Calculated properties

* Y2C3N6 (C2/m, #12), -1.5% biaxial strain in the (001) plane: r2SCAN meta-GGA energy relative to the unstrained cell 3.200 meV/atom, mean in-plane stress, positive in tension -2.747 GPa